r2SCAN with spin–orbit coupling run on AgCu2TaSe4 in #111, n-type conduction finished: peak thermoelectric power factor per relaxation time at 300 K for a thermopower magnitude of 100 μV/K or more = 13 ×10¹⁰ W/(m K² s)
HSE06 with spin–orbit coupling run on Mg3TeO6 in #148, hole-type charge carriers (remark: The holes are so heavy that they may hop rather than move in bands, which the calculation assumes) finished: maximum power factor divided by relaxation time at 300 K = 15 ×10¹⁰ W/(m K² s), maximum power factor divided by relaxation time at 600 K = 19 ×10¹⁰ W/(m K² s), maximum power factor divided by relaxation time at 900 K = 19 ×10¹⁰ W/(m K² s)
r2SCAN with spin–orbit coupling run on Cu2MgGeTe4 in I-42m, holes (remark: The undoped crystal's own electrons and holes change the coefficient by 10 μV/K or more up to 10¹⁸ per cm³ at 300 K, up to 10¹⁹ at 600 K and up to 10²⁰ at 900 K, and the second set's often at heavier doping and lower temperature too. Those values hang on the gap, and on giving electrons and holes the same relaxation time. r2SCAN usually makes a gap too narrow. HSE06 gives these bands a gap of 0.71 eV) finished: peak thermoelectric power factor per relaxation time at 600 K for a thermopower magnitude of 100 μV/K or more = 16 ×10¹⁰ W/(m K² s)
r2SCAN with spin–orbit coupling run on RbBO2 in #167, hole-type charge carriers (remark: The holes are so heavy that they may hop rather than move in bands, which the calculation assumes) finished: maximum power factor divided by relaxation time at 300 K = 5.1 ×10¹⁰ W/(m K² s), maximum power factor divided by relaxation time at 600 K = 5.0 ×10¹⁰ W/(m K² s), maximum power factor divided by relaxation time at 900 K = 4.0 ×10¹⁰ W/(m K² s)